Computed values

Compound  Symmetry  System  Theory  Remark  Result
NiCp2 adsorbed on Ni-terminated δ-Ni2Si(100) (axes b < a < c)  -  -  rev-vdW-DF2  -  ΔZPVE on adsorption 0.01 eV; net adsorbate charge (Bader partitioning of the electron density) -0.01 e; ΔΦ (after minus before adsorption) at one adsorbate per 1.57 nm² -0.77 eV; highest adsorbate normal-mode frequency (harmonic approximation) 3160 cm-1
gas-phase reaction Al(dmap)3 → Al(dmap)2 + dmap  -  dmap: 1-dimethylamino-2-propoxo  PBE0-D3(BJ)  not checked against measurements  bond dissociation enthalpy, ΔH_298 473.2 kJ mol⁻¹; molar reaction entropy Δ_rS_m at 298 K and 1 bar 221 J/(mol K)
the second transition state in the aqueous cleavage of the Si-O bond of Si(OSiH3)2(CH3)-OSiH3 (a cluster model of a low-k organosilicate) by water (helped by H3PO4)  -  3 further explicit waters, etchant at 1 mol/L, associative path; at this point: Si-O breaks and 2 H transfers  ωB97M-V/SMD//B3LYP-D4  -  Wiberg bond index of the Si–O bond to the leaving group 0.20; IAO-derived charge of the silicon center 1.78 e; charge of the departing O atom in the intrinsic atomic orbital basis -0.86 e
quartz (SiO2)  P3221  Si-site P, defect charge +1, C2 point symmetry  RPBE at r2SCAN's lattice  -  mean P–O distance (defect P to 4 O neighbours) 1.550 Å